Simulation summary

r2SCAN meta-GGA run on zinc-blende ZnSe [F-43m], As on Se's site, charge -1 (remark: such values missed their lab check, which had only other elements) finished: initial-state Zn 2p core-level binding-energy shift relative to the perfect crystal, averaged over 4 atoms 2.4 Å from the defect center = -0.67 eV, initial-state Se 3d core-level binding-energy shift relative to the perfect crystal, averaged over 11 atoms 4.0 Å from the defect center = -0.39 eV
r2SCAN meta-GGA run on OZn, Al on the Zn site neighboring Ag on the Zn site, q = 0 (remark: such values missed their lab check, which had only other elements) finished: initial-state ΔBE(Zn 2p) vs. defect-free crystal (single atom at r = 2.8 Å from defect center) = 0.09 eV, initial-state ΔBE(Zn 2p) vs. defect-free crystal (single atom at r = 4.2 Å from defect center) = 0.27 eV, initial-state ΔE_B(Zn 2p) w.r.t. perfect crystal (avg. of 2 atoms at r = 4.3 Å from defect center, lower-valued of 2 site types at this r) = -0.16 eV, initial-state Zn 2p core-level binding energy shift relative to the pristine crystal, averaged over 3 atoms at 4.3 Å from the defect center (higher value of 2 inequivalent site types at that distance) = 0.26 eV, initial-state ΔBE(Zn 2p) vs. defect-free crystal (single atom at r = 4.9 Å from defect center) = -0.21 eV